formula & symmetry & method & calculated VBM–CBM gap [eV] \\
\hline
BaCaSb & P4/nmm & hybrid DFT (HSE06) & 0.00 \\